Simulation summary

We ran PBE0-D3(BJ)/SMD//B3LYP-D4 with no outer waters on the aqueous conversion of [Zn(C6H5N3)2(H2O)4]²⁺ (octahedral, singlet, ligand bound by 2 ring N, protonated at ring N ×2) to [Zn(C6H5N3)2(H2O)3]²⁺ (trigonal bipyramidal, singlet, ligand bound by 2 ring N, protonated at ring N ×2) (balanced by liquid water; ligand, in any protonation state: benzotriazole) (remark: not checked against measurements) and found that its ΔG⦵ at 25 °C is 3.7 kJ/mol. We ran ωB97M-V/SMD//B3LYP-D4 with no outer waters on the aqueous conversion of [V(C6H4O2)(H2O)4]⁺ (octahedral, triplet, ligand bound by 2 phenolic O) to [V(C6H5O2)(OH)(H2O)3]⁺ (octahedral, triplet, ligand bound by 1 phenolic O and 1 phenolic OH, protonated at coordinated phenolic O) (balanced by liquid water; ligand, in any protonation state: catecholate) (remark: not checked against measurements) and found that its ΔG⦵ at 25 °C is 11.8 kJ/mol. When the aqueous conversion of [Hf(H2P2O7)(OH)2(H2O)4] (capped trigonal prismatic, singlet, ligand bound by 1 phosphoryl O, protonated at phosphoryl O ×2) to [Hf(HP2O7)(OH)(H2O)3] (pentagonal bipyramidal, singlet, ligand bound by 3 phosphoryl O, protonated at phosphoryl O) (balanced by liquid water; ligand, in any protonation state: pyrophosphate) is calculated with ωB97M-V/SMD//B3LYP-D4 with no outer waters (remark: not checked against measurements), the ΔG⦵ at 25 °C is -18.3 kJ/mol. We ran LC-ωPBE-D3(BJ)/SMD//B3LYP-D4 with no outer waters on the aqueous conversion of [Ta(C7H4O3)(OH)3(H2O)] (distorted octahedral, singlet, ligand bound by 1 carboxyl O and 1 phenolic O) to [Ta(C7H5O3)(OH)4(H2O)] (octahedral, singlet, ligand bound by 1 carboxyl O, protonated at phenolic O) (balanced by liquid water; ligand, in any protonation state: salicylate) (remark: not checked against measurements) and found that its ΔG⦵ at 25 °C is 19.6 kJ/mol. We ran r2SCAN-D4/SMD//B3LYP-D4 with no outer waters on the aqueous conversion of [VCl5(H2O)]⁻ (octahedral, doublet) to [VCl5]⁻ (trigonal bipyramidal, doublet) (H₂O(l) used to balance the equation) (remark: not checked against measurements) and found that its ΔG⦵ at 25 °C is 6.1 kJ/mol. When the aqueous conversion of [In(C2HO4)(H2O)5]²⁺ (octahedral, singlet, ligand bound by 1 carboxyl O, protonated at carboxyl O) to [In(C2HO4)(H2O)4]²⁺ (octahedral, singlet, ligand bound by 2 carboxyl O, protonated at carboxyl O) (balanced by liquid water; ligand, in any protonation state: oxalate) is calculated with LC-ωPBE-D3(BJ)/SMD//B3LYP-D4 with no outer waters (remark: not checked against measurements), the ΔG⦵ at 25 °C is -2.4 kJ/mol. We ran PBE0-D3(BJ)/SMD//B3LYP-D4 with no outer waters on the aqueous conversion of [V(C2H5O7P2)(OH)(H2O)3]⁻ (octahedral, triplet, ligand bound by 2 phosphoryl O, protonated at alcohol O and phosphoryl O) to [V(C2H5O7P2)(OH)(H2O)2]⁻ (octahedral, triplet, ligand bound by 3 phosphoryl O, protonated at alcohol O and phosphoryl O) (balanced by liquid water; ligand, in any protonation state: 1-hydroxyethane-1,1-diphosphonate) (remark: not checked against measurements) and found that its ΔG⦵ at 25 °C is 6.3 kJ/mol. When the aqueous conversion of [Ti(C6H4O2)2(OH)(H2O)]⁻ (distorted octahedral, singlet, ligand bound by 4 phenolic O) to [Ti(C6H4O2)2(OH)]⁻ (square pyramidal, singlet, ligand bound by 4 phenolic O) (balanced by liquid water; ligand, in any protonation state: catecholate) is calculated with ωB97M-V/SMD//B3LYP-D4 with no outer waters (remark: not checked against measurements), the ΔG⦵ at 25 °C is 2.5 kJ/mol. When the aqueous conversion of [TeO3]²⁻ (trigonal pyramidal, singlet) to [TeO2(OH)2]²⁻ (seesaw, singlet) (balanced by liquid water) is calculated with ωB97M-V/SMD//B3LYP-D4 with no outer waters (remark: not checked against measurements), the ΔG⦵ at 25 °C is 11.5 kJ/mol. When the aqueous conversion of [TiF3(OH)(H2O)2]⁻ (octahedral, doublet) to [TiF3(OH)(H2O)]⁻ (trigonal bipyramidal, doublet) (H₂O(l) used to balance the equation) is calculated with r2SCAN-D4/SMD//B3LYP-D4 with no outer waters (remark: not checked against measurements), the ΔG⦵ at 25 °C is 6.4 kJ/mol. We ran PBE0-D3(BJ)/SMD//B3LYP-D4 with no outer waters on the aqueous conversion of [Ca(C2O4)(OH)(H2O)6]⁻ (distorted dodecahedral, singlet, ligand bound by 1 carboxyl O) to [Ca(C2O4)(OH)(H2O)4]⁻ (capped trigonal prismatic, singlet, ligand bound by 2 carboxyl O) (balanced by liquid water; ligand, in any protonation state: oxalate) (remark: not checked against measurements) and found that its ΔG⦵ at 25 °C is -23.2 kJ/mol. We ran r2SCAN-D4/SMD//B3LYP-D4 with no outer waters on the aqueous conversion of [Ca(C6H5O7)(OH)(H2O)3]²⁻ (distorted capped trigonal prismatic, singlet, ligand bound by 1 alcohol OH and 2 carboxyl O, protonated at coordinated alcohol O) to [Ca(C6H5O7)(OH)(H2O)2]²⁻ (octahedral, singlet, ligand bound by 1 alcohol OH and 2 carboxyl O, protonated at coordinated alcohol O) (balanced by liquid water; ligand, in any protonation state: citrate) (remark: not checked against measurements) and found that its ΔG⦵ at 25 °C is 20.9 kJ/mol. When the aqueous conversion of [Hf(C3H4O3)(H2O)6]²⁺ (dodecahedral, singlet, ligand bound by 1 alcohol O and 1 carboxyl O) to [Hf(C3H5O3)(OH)(H2O)5]²⁺ (dodecahedral, singlet, ligand bound by 1 alcohol OH and 1 carboxyl O, protonated at coordinated alcohol O) (balanced by liquid water; ligand, in any protonation state: L-lactate) is calculated with LC-ωPBE-D3(BJ)/SMD//B3LYP-D4 with no outer waters (remark: not checked against measurements), the ΔG⦵ at 25 °C is 4.9 kJ/mol. We ran PBE0-D3(BJ)/SMD//B3LYP-D4 with no outer waters on the aqueous conversion of [Cu(C6H5N3)2(H2O)4]²⁺ (octahedral, doublet, ligand bound by 2 ring N, protonated at ring N ×2) to [Cu(C6H5N3)2(H2O)3]²⁺ (square pyramidal, doublet, ligand bound by 2 ring N, protonated at ring N ×2) (balanced by liquid water; ligand, in any protonation state: benzotriazole) (remark: not checked against measurements) and found that its ΔG⦵ at 25 °C is -1.6 kJ/mol. We ran ωB97M-V/SMD//B3LYP-D4 with 12 explicit outer waters and a learned potential's vibrations on the aqueous conversion of [Mn(C6H4O2)(OH)(H2O)3]⁻ (octahedral, sextet, ligand bound by 2 phenolic O) to [Mn(C6H4O2)(OH)(H2O)2]⁻ (trigonal bipyramidal, sextet, ligand bound by 2 phenolic O) (balanced by liquid water; ligand, in any protonation state: catecholate) (remark: not checked against measurements; unsure by about 10 kJ/mol) and found that its ΔG⦵ at 25 °C is 10.0 kJ/mol. When the aqueous conversion of [CeF4(OH)(H2O)2]⁻ (pentagonal bipyramidal, singlet) to [CeF4(OH)(H2O)]⁻ (octahedral, singlet) (balanced by liquid water) is calculated with r2SCAN-D4/SMD//B3LYP-D4 with no outer waters (remark: not checked against measurements), the ΔG⦵ at 25 °C is -11.3 kJ/mol. We ran r2SCAN-D4/SMD//B3LYP-D4 with no outer waters on the aqueous conversion of [Y(C5H7O2)(OH)(H2O)5]⁺ (square antiprismatic, singlet, ligand bound by 2 carbonyl O) to [Y(C5H7O2)(OH)(H2O)4]⁺ (pentagonal bipyramidal, singlet, ligand bound by 2 carbonyl O) (balanced by liquid water; ligand, in any protonation state: acetylacetonate) (remark: not checked against measurements) and found that its ΔG⦵ at 25 °C is -2.0 kJ/mol. When the aqueous conversion of [Co(C3H2O4)(OH)(H2O)3] (octahedral, singlet, ligand bound by 2 carboxyl O) to [Co(C3H2O4)(OH)(H2O)3] (octahedral, quintet, ligand bound by 2 carboxyl O) (ligand, in any protonation state: malonate) is calculated with ωB97M-V/SMD//B3LYP-D4 with no outer waters (remark: not checked against measurements), the ΔG⦵ at 25 °C is 23.1 kJ/mol. We ran PBE0-D3(BJ)/SMD//B3LYP-D4 with no outer waters on the aqueous conversion of [Mn(C2HO4)(H2O)4]⁺ (octahedral, sextet, ligand bound by 2 carboxyl O, protonated at carboxyl O) to [Mn(C2HO4)(H2O)5]⁺ (octahedral, sextet, ligand bound by 1 carboxyl O, protonated at carboxyl O) (balanced by liquid water; ligand, in any protonation state: oxalate) (remark: not checked against measurements) and found that its ΔG⦵ at 25 °C is 3.7 kJ/mol. When the aqueous conversion of [Hf(C7H4O3)(H2O)6]²⁺ (square antiprismatic, singlet, ligand bound by 1 carboxyl O and 1 phenolic O) to [Hf(C7H5O3)(OH)(H2O)4]²⁺ (pentagonal bipyramidal, singlet, ligand bound by 1 carboxyl O and 1 phenolic O, protonated at carboxyl O) (balanced by liquid water; ligand, in any protonation state: salicylate) is calculated with ωB97M-V/SMD//B3LYP-D4 with no outer waters (remark: not checked against measurements), the ΔG⦵ at 25 °C is -6.7 kJ/mol. When the aqueous conversion of [Bi(C2H8N2)(OH)(H2O)4]²⁺ (distorted pentagonal bipyramidal, singlet, ligand bound by 2 amine N) to [Bi(C2H8N2)(OH)(H2O)2]²⁺ (square pyramidal, singlet, ligand bound by 2 amine N) (balanced by liquid water; ligand, in any protonation state: ethylenediamine) is calculated with ωB97M-V/SMD//B3LYP-D4 with no outer waters (remark: not checked against measurements), the ΔG⦵ at 25 °C is -14.6 kJ/mol. We ran PBE0-D3(BJ)/SMD//B3LYP-D4 with no outer waters on the aqueous conversion of [Hg(C2HO4)(H2O)5]⁺ (octahedral, singlet, ligand bound by 1 carboxyl O, protonated at carboxyl O) to [Hg(C2HO4)(H2O)4]⁺ (trigonal bipyramidal, singlet, ligand bound by 1 carboxyl O, protonated at carboxyl O) (balanced by liquid water; ligand, in any protonation state: oxalate) (remark: not checked against measurements) and found that its ΔG⦵ at 25 °C is 8.9 kJ/mol. We ran LC-ωPBE-D3(BJ)/SMD//B3LYP-D4 with no outer waters on the aqueous conversion of [Zr(C4H5NO4)(OH)2(H2O)2] (pentagonal bipyramidal, singlet, ligand bound by 1 amine N and 2 carboxyl O) to [Zr(C4H5NO4)(OH)2(H2O)] (octahedral, singlet, ligand bound by 1 amine N and 2 carboxyl O) (balanced by liquid water; ligand, in any protonation state: iminodiacetate) (remark: not checked against measurements) and found that its ΔG⦵ at 25 °C is 4.4 kJ/mol. We ran LC-ωPBE-D3(BJ)/SMD//B3LYP-D4 with no outer waters on the aqueous conversion of [As(PO4)(OH)2]²⁻ (trigonal pyramidal, singlet, ligand bound by 1 phosphoryl O) to [AsO(HPO4)(OH)]²⁻ (trigonal pyramidal, singlet, ligand bound by 1 phosphoryl O, protonated at phosphoryl O) (balanced by liquid water; ligand, in any protonation state: phosphate) (remark: not checked against measurements) and found that its ΔG⦵ at 25 °C is 11.8 kJ/mol.